Simulation summary

Compound  Symmetry  Functional  Remark  Result
W2Bi3SbO12  P1  r2SCAN  signs depend on the cell's orientation  piezoelectric stress coefficient (e31) 0.41 C/m²; piezoelectric stress coefficient (e32) 1.31 C/m²; piezoelectric stress coefficient (e33) -1.38 C/m²; piezoelectric stress coefficient (e34) 0.67 C/m²; piezoelectric stress coefficient (e35) -0.20 C/m²; piezoelectric stress coefficient (e36) 0.18 C/m²
Bi2GeO5  Cm  r2SCAN  signs depend on the cell's orientation  piezoelectric stress coefficient (e11) -1.41 C/m²; piezoelectric stress coefficient (e12) -1.42 C/m²; piezoelectric stress coefficient (e13) 0.71 C/m²; piezoelectric stress coefficient (e15) -0.10 C/m²; piezoelectric stress coefficient (e24) -1.60 C/m²; piezoelectric stress coefficient (e26) 0.67 C/m²
wurtzite ZnS  -  r2SCAN  signs depend on the cell's orientation  piezoelectric stress coefficient (e15) -0.11 C/m²; piezoelectric stress coefficient (e31) -0.15 C/m²; piezoelectric stress coefficient (e33) 0.17 C/m²
Ag3SbS4  I-42m  r2SCAN  signs depend on the cell's orientation  piezoelectric stress coefficient (e14) -0.44 C/m²; piezoelectric stress coefficient (e36) -0.24 C/m²
CoAsS  Pca21  r2SCAN  signs depend on the cell's orientation  piezoelectric stress coefficient (e15) -0.11 C/m²; piezoelectric stress coefficient (e24) -0.03 C/m²; piezoelectric stress coefficient (e31) -0.10 C/m²; piezoelectric stress coefficient (e32) 0.07 C/m²; piezoelectric stress coefficient (e33) 0.12 C/m²
half-Heusler SnPdZr  -  r2SCAN  signs depend on the cell's orientation  piezoelectric stress coefficient (e14) 0.11 C/m²
Zn2CdMg2Se5  Imm2  r2SCAN+rVV10 and r2SCAN  signs depend on the cell's orientation  piezoelectric stress coefficient (e15) -0.18 C/m²; piezoelectric stress coefficient (e24) 0.19 C/m²; piezoelectric stress coefficient (e31) -0.14 C/m²; piezoelectric stress coefficient (e32) 0.16 C/m²; piezoelectric stress coefficient (e33) 0.00 C/m²
Al4CaSrO8  Imm2  r2SCAN  signs depend on the cell's orientation  piezoelectric stress coefficient (e15) -0.10 C/m²; piezoelectric stress coefficient (e24) -0.15 C/m²; piezoelectric stress coefficient (e31) -0.10 C/m²; piezoelectric stress coefficient (e32) 0.23 C/m²; piezoelectric stress coefficient (e33) -1.43 C/m²
half-Heusler GaLiSi  -  r2SCAN  signs depend on the cell's orientation  piezoelectric stress coefficient (e14) 0.13 C/m²
alpha-quartz GeO2  -  r2SCAN  signs depend on the cell's orientation  piezoelectric stress coefficient (e11) 0.25 C/m²; piezoelectric stress coefficient (e14) -0.17 C/m²
Ba3B6O11F2  P21  r2SCAN  signs depend on the cell's orientation  piezoelectric stress coefficient (e34) -0.18 C/m²; piezoelectric stress coefficient (e36) -0.03 C/m²
Ca3Si2O6(OH)2·2H2O  Cc  r2SCAN  signs depend on the cell's orientation  piezoelectric stress coefficient (e31) -0.43 C/m²; piezoelectric stress coefficient (e32) -0.45 C/m²; piezoelectric stress coefficient (e33) -0.39 C/m²; piezoelectric stress coefficient (e35) -0.04 C/m²
La3CuSnS7  P63  r2SCAN  signs depend on the cell's orientation  piezoelectric stress coefficient (e14) 0.02 C/m²; piezoelectric stress coefficient (e15) 0.13 C/m²; piezoelectric stress coefficient (e31) 0.40 C/m²; piezoelectric stress coefficient (e33) -1.48 C/m²
Na4Al3Ge3O12Cl  P-43n  r2SCAN  signs depend on the cell's orientation  piezoelectric stress coefficient (e14) 0.21 C/m²
SnO  Pca21  r2SCAN+rVV10 and r2SCAN  signs depend on the cell's orientation  piezoelectric stress coefficient (e15) -0.05 C/m²; piezoelectric stress coefficient (e24) -0.04 C/m²; piezoelectric stress coefficient (e31) 0.15 C/m²; piezoelectric stress coefficient (e32) -0.15 C/m²; piezoelectric stress coefficient (e33) 0.89 C/m²
Ba2Se3S  P1  r2SCAN+rVV10 and r2SCAN  signs depend on the cell's orientation  piezoelectric stress coefficient (e11) -0.01 C/m²; piezoelectric stress coefficient (e12) -0.03 C/m²; piezoelectric stress coefficient (e13) -0.01 C/m²; piezoelectric stress coefficient (e14) 0.03 C/m²; piezoelectric stress coefficient (e15) -0.10 C/m²; piezoelectric stress coefficient (e16) 0.04 C/m²
Nd3Sb5O12  I-43m  r2SCAN  signs depend on the cell's orientation  piezoelectric stress coefficient (e14) 0.26 C/m²
V2Ti2O7  P1  r2SCAN+U and HSE06  signs depend on the cell's orientation  piezoelectric stress coefficient (e31) 0.31 C/m²; piezoelectric stress coefficient (e32) 0.43 C/m²; piezoelectric stress coefficient (e33) 0.45 C/m²; piezoelectric stress coefficient (e34) 0.10 C/m²; piezoelectric stress coefficient (e35) -0.11 C/m²; piezoelectric stress coefficient (e36) -0.11 C/m²
Ti3MgLa2Ca2O12  P1  r2SCAN  signs depend on the cell's orientation  piezoelectric stress coefficient (e11) 2.65 C/m²; piezoelectric stress coefficient (e12) 4.35 C/m²; piezoelectric stress coefficient (e13) 1.34 C/m²; piezoelectric stress coefficient (e14) 1.24 C/m²; piezoelectric stress coefficient (e15) -0.41 C/m²; piezoelectric stress coefficient (e16) 0.20 C/m²
Zn7CaO8  P3m1  r2SCAN  signs depend on the cell's orientation  piezoelectric stress coefficient (e15) -0.49 C/m²; piezoelectric stress coefficient (e22) -0.07 C/m²; piezoelectric stress coefficient (e31) -0.57 C/m²; piezoelectric stress coefficient (e33) 1.35 C/m²
InGeF7  P21  r2SCAN  signs depend on the cell's orientation  piezoelectric stress coefficient (e34) 0.03 C/m²; piezoelectric stress coefficient (e36) 0.24 C/m²
BeCd3Se4  P-43m  r2SCAN+rVV10 and r2SCAN  signs depend on the cell's orientation  piezoelectric stress coefficient (e14) 0.16 C/m²
Ga5AgSe4S4  P-42m  r2SCAN  signs depend on the cell's orientation  piezoelectric stress coefficient (e14) 0.08 C/m²; piezoelectric stress coefficient (e36) 0.13 C/m²
SeS  C2  r2SCAN+rVV10 and r2SCAN  signs depend on the cell's orientation  piezoelectric stress coefficient (e34) -0.13 C/m²; piezoelectric stress coefficient (e36) -0.12 C/m²
GeSiO4  P3121  r2SCAN  signs depend on the cell's orientation  piezoelectric stress coefficient (e11) 0.22 C/m²; piezoelectric stress coefficient (e14) 0.12 C/m²
AgBaSb  P-6m2  r2SCAN+rVV10 and r2SCAN  signs depend on the cell's orientation  piezoelectric stress coefficient (e22) 0.01 C/m²
BaSrMgSbP  Cmc21  r2SCAN+rVV10 and r2SCAN  signs depend on the cell's orientation  piezoelectric stress coefficient (e15) -0.02 C/m²; piezoelectric stress coefficient (e24) 0.42 C/m²; piezoelectric stress coefficient (e31) -0.19 C/m²; piezoelectric stress coefficient (e32) 0.65 C/m²; piezoelectric stress coefficient (e33) -0.17 C/m²
CrCsF4  P-62m  r2SCAN+U and HSE06  signs depend on the cell's orientation  piezoelectric stress coefficient (e11) 0.00 C/m²
YInP2O8  I-4m2  r2SCAN  signs depend on the cell's orientation  piezoelectric stress coefficient (e15) 0.21 C/m²; piezoelectric stress coefficient (e31) 0.05 C/m²
Ti4Sc2O9  Cc  r2SCAN+U and HSE06  signs depend on the cell's orientation  piezoelectric stress coefficient (e11) 0.36 C/m²; piezoelectric stress coefficient (e12) 0.25 C/m²; piezoelectric stress coefficient (e13) 0.11 C/m²; piezoelectric stress coefficient (e15) 0.36 C/m²; piezoelectric stress coefficient (e24) -0.14 C/m²; piezoelectric stress coefficient (e26) 0.05 C/m²
Al2Se3  Cc  r2SCAN+rVV10 and r2SCAN  signs depend on the cell's orientation  piezoelectric stress coefficient (e31) -0.01 C/m²; piezoelectric stress coefficient (e32) 0.02 C/m²; piezoelectric stress coefficient (e33) 0.00 C/m²; piezoelectric stress coefficient (e35) 0.01 C/m²
ErTlP2Se6  P21  r2SCAN+rVV10 and r2SCAN  signs depend on the cell's orientation  piezoelectric stress coefficient (e34) -0.08 C/m²; piezoelectric stress coefficient (e36) -0.04 C/m²